Calculated properties

crystal & space group & method & net spin moment [μB per atom] \\
\hline
LiCuO2 & C2/m & DFT (PBE) & 0.00 \\
Mn$_{2}$Hg$_{3}$Te$_{2}$Cl$_{6}$ & P$\bar{3}$m1 & r2SCAN+rVV10 & 0.00 \\
Hf$_{3}$B$_{5}$C & P$\bar{6}$2m & DFT (r2SCAN) & 0.00 \\
Sr3Mn2P4 & C2/m & DFT (r2SCAN) & 0.00 \\